hydroxylated monoclinic HfO2(-111), with 2.3 terminal OH and 2.3 bridging OH per nm², reaction O-H* + O-Zr(NMe2)3* → (O)2Zr(NMe2)2* + HNMe2 (later ligand exchange; following O-H* + Zr(NMe2)4 → O-Zr(NMe2)3* + HNMe2; the grafted Zr is bonded to two O of the surface), 1.31 nm² cell | r2SCAN+rVV10 | Bader charge of the reacting O atom at the transition state -1.32 e | Bader charge of the reacting H atom at the transition state 0.57 e | Bader charge of the reacting Zr atom at the transition state 2.45 e | Bader charge of the reacting N atom at the transition state -1.20 e
α-cristobalite SiO2(101) surface with 4.9 single silanol groups per nm², band of the Mo-N stretch of N bonded to two C and Mo (3 modes per cell) at the reacting site after the step O-H* + Mo(NMe2)4 → O-Mo(NMe2)3* + HNMe2, supercell cross-section 1.6 nm² | GGA-PBEsol (remark: such values missed their lab check in r2SCAN+rVV10; the product may have lower forms; less sure, as it couples to atoms that were held) | harmonic wavenumber (intensity-weighted mean) 531 cm-1